DFT results

formula  symmetry  case  theory  remark  ⁶⁹Ga principal hyperfine coupling constant (smallest in magnitude) [MHz]  ⁶⁹Ga A-tensor eigenvalue of intermediate magnitude [MHz]  ⁶⁹Ga principal hyperfine coupling constant (largest in magnitude) [MHz]
monoclinic Ga₂O₃  -  Ge on the Ga site next to Zn on the Ga site (Ge_Ga–Zn_Ga), charge +1, spin 1/2, on the Ga site with 4 O at a mean 1.84 Å and the Ga site with 4 O at a mean 1.84 Å, about C1 symmetry, nucleus: Ga with 4 O at 1.83 to 1.87 Å, 3.27 Å from the atom with the most spin  hybrid DFT (HSE06)  the isotropic part lacks core polarization  -26.7  -27.8  -28.5
wurtzite GaN  P63mc  Pt on Ga's site, charge -1, spin 1, about C3v symmetry, nucleus: Ga with 4 N at 1.93 to 1.95 Å, 6.38 Å from the atom with the most spin, mean of 6 alike  hybrid DFT (HSE06)  the isotropic part lacks core polarization  2.62  2.68  3.41
zinc-blende GaAs  F-43m, cubic  Ir on the Ga site (Ir_Ga), charge +1, spin 1/2, about C3v symmetry, nucleus: Ga with 4 As at 2.45 to 2.46 Å, 7.97 Å from the atom with the most spin, mean of 3 alike  hybrid DFT (HSE06)  sensitive to the k-mesh; rough, as it's sensitive to the k-mesh; the isotropic part lacks core polarization  20.5  20.8  24.2